formula	case	functional	remark	mean nearest-neighbor distance of Cl [Å]	shortest nearest-neighbor distance of Cl [Å]	longest nearest-neighbor distance of Cl [Å]	displacement of Cl from the lattice site [Å]	magnetic moment per dopant [μB]	mean nearest-neighbor distance of the replaced atom in the undoped host [Å]
hexagonal 2H-MoS2 (P63/mmc) with S sites 1.56% occupied by Cl (5.8×10²⁰ dopants/cm³)	bulk layered crystal, periodic array of neutral dopants, at the undoped r2SCAN+rVV10 lattice, site symmetry m	r2SCAN+rVV10	not checked against measurements; another form is close in energy, and other methods may prefer it	2.567	2.486	2.730	0.23	1	2.405